DFT results

formula; space group; case; experiment; theory; result
Ni2FeSbO6; R3; -; -; HSE; calculated energy gap 3.3 eV
Heusler Rh2MnSn; -; -; -; r²SCAN; "crystallographic density Dx 10.31 g/cm³; E_coh 4.94 eV per atom; DOS(EF) 0.29 per eV per atom"
VCrAl; I4mm; u: 6.3, j: 0.76, double counting: fixed, bands: r2scan, kelvin: 600; -; r2SCAN+DMFT at 600 K with U = 6.3 eV, J = 0.76 eV and a fixed double counting, paramagnetic; "paramagnetic DMFT band gap 0.0 eV; largest long-lived local moment of the paramagnet along a single axis from dynamical mean-field theory 0.38 μB; maximum instantaneous local moment along a single axis (DMFT) 2.07 μB"
CoPd5Si3; Amm2; (011)-oriented surface; -; r²SCAN; specific surface energy 1.6 J/m2
rocksalt BaS; -; -; -; r2SCAN+rVV10; total magnetic moment per atom 0.0 Bohr magnetons per atom
ordered Co2Ge0.5Si0.5; P3m1; -; -; r²SCAN; bulk elastic modulus 202 GPa
BaSr2Be6Al3As9; P63; -; -; r²SCAN; ΔEf -0.6 eV per atom
SnReCl6; P-3; -; -; r2SCAN+rVV10; ΔEf -1.0 eV per atom
Fr5InTe4; C2; -; -; HSE; calculated energy gap 2.0 eV
ZnGa2S4; P-42m; -; ZnGa2S4 (defect chalcopyrite, I-4): density = 3.8 g/cm³ (structure uncertain); r²SCAN; "crystallographic density Dx 3.81 g/cm³; formation energy with respect to competing phases 9 meV per atom; E_coh 3.59 eV per atom"
V2SiO4; Fd-3m; -; -; r2SCAN+U, under hydrostatic pressure; bulk modulus under hydrostatic pressure 204 GPa
K2ReCl2F4; I4/mmm; -; -; r²SCAN; "largest atom-resolved magnetic moment 1.42 μB; magnetization 0.00 T; energy of the lowest non-ferromagnetic order relative to the ferromagnetic state -1 meV per magnetic atom"
Cu2ZnO3; I-4m2; -; -; r2SCAN+U; bulk elastic modulus 157 GPa
VCo3Pd2; P-62m; -; -; r²SCAN; "largest atom-resolved magnetic moment 1.94 μB; magnetization 0.63 T; unsigned degree of spin polarisation at EF 29 %"
rocksalt PbSe; -; -; -; r²SCAN; total magnetic moment per atom 0.0 Bohr magnetons per atom
Mn2GaSi; P21; -; -; r²SCAN; total magnetic moment per atom 0.0 Bohr magnetons per atom